When InGa₃P₂Bi₂ (space group Amm2) is calculated with r2SCAN, the formation energy from the elements is -0.13 eV per atom. When LiMgGaO3 (space group Imm2) is calculated with PBEsol, the formation energy from the elements is -2.31 eV per atom. We ran PET-OMAD-S (machine-learned potential) on Cd₄As₅P₃ (space group P2) and found that its formation energy from the elements is -0.05 eV per atom. We ran OFR2 on Y₆Sb₃Te₂Se (space group C2/m) and found that its formation energy from the elements is -1.49 eV per atom. When Sc₂ZrMg (space group Pmmm) is calculated with PET-OMat-S (machine-learned potential), the formation energy from the elements is 0.02 eV per atom. When Pt2CuAl (space group I4/mmm) is calculated with PBEsol, the formation energy from the elements is -0.71 eV per atom. When MgH2 (space group Pnma) is calculated with r2SCAN, the formation energy from the elements is -0.17 eV per atom. When MgH2 (rutile, P42/mnm) is measured, the formation enthalpy is -75.3 kJ/mol. We ran HSE06 on CaSn2S3 (space group I4/mmm) and found that its formation energy from the elements is -1.00 eV per atom. We ran LDA on Co₂AlSi₃ (space group Pn3̄m) and found that its formation energy from the elements is -0.57 eV per atom. We ran BEEF-vdW on K₂Pt₃Se₄ (space group Fmmm) and found that its formation energy from the elements is -0.67 eV per atom. We ran LAK on Nb₆PtAu (space group Pm3̄) (remark: doubtful: it includes the strain energy of another functional's geometry) and found that its formation energy from the elements is -0.28 eV per atom. We ran HSE06 on L10 VPt (remark: doubtful: it includes the strain energy of another functional's geometry) and found that its formation energy from the elements is -0.68 eV per atom. When Zr₃IrCuNiAl₃ (space group P6̄) is calculated with TPSS, the formation energy from the elements is -0.68 eV per atom. When TaRuIrAl (space group Pmmm) is calculated with r2SCAN, the formation energy from the elements is -0.69 eV per atom. We ran SCAN on K₄Li₄SeSTe₂ (space group I4mm) (remark: doubtful: it includes the strain energy of another functional's geometry) and found that its formation energy from the elements is -1.30 eV per atom. We ran PBEsol on SrCa₂NP (space group P4/mmm) and found that its formation energy from the elements is -1.00 eV per atom. We ran PBEsol on CsSc₂F₇ (space group Cmmm) and found that its formation energy from the elements is -3.77 eV per atom. We ran OFR2 on Li₄HfS₄ (space group I4̄2m) and found that its formation energy from the elements is -1.42 eV per atom. When VPt₂Ni₂ (space group C2/m) is calculated with RPA@r2SCAN, the formation energy from the elements is -0.34 eV per atom. When TiTaSi₂ (space group Immm) is calculated with r2SCAN, the formation energy from the elements is -0.40 eV per atom. When La₂PtSn₃ (space group Imm2) is calculated with HSE06, the formation energy from the elements is -0.90 eV per atom. We ran LDA on Y₃AuZn₂ (space group P3̄m1) and found that its formation energy from the elements is -0.54 eV per atom. We ran PBEsol on Hf2C (space group P-3m1) and found that its formation energy from the elements is -0.68 eV per atom. We ran BEEF-vdW on Pb₂NiF₆ (space group P3̄) and found that its formation energy from the elements is -2.27 eV per atom. We ran HSE06+D3(BJ) on HfZrSnS₆ (space group R3) and found that its formation energy from the elements is -1.39 eV per atom. We ran PBEsol on NaInGeO4 (space group I-4) and found that its formation energy from the elements is -1.62 eV per atom. We ran rVV10 on LiRuBi2O6 (space group R3) (remark: not the ground state) and found that its formation energy from the elements is -1.47 eV per atom. When Mg₂Hf₂Pd (space group I4/mmm) is calculated with SCAN (remark: doubtful: it includes the strain energy of another functional's geometry), the formation energy from the elements is -0.17 eV per atom. When Ga₃Al₂P₂Sb₃ (space group R3m) is calculated with r2SCAN+SOC, the formation energy from the elements is -0.35 eV per atom. We ran PET-OMat-S+D3(BJ) (machine-learned potential) on Rb₅CuSb₂ (space group R3̄m) and found that its formation energy from the elements is -0.32 eV per atom. When Ga₃AlNSbAs₂ (space group Pm) is calculated with HSE06, the formation energy from the elements is -0.25 eV per atom. We ran r2SCAN on ZnAl₂SnO₆ (space group R3) and found that its formation energy from the elements is -2.48 eV per atom.